First-principles data

According to SevenNet-0 (machine-learned potential), FePdRhGe (F-43m) has a lowest optical phonon at the zone centre (negative if imaginary) of 43.32 cm⁻¹.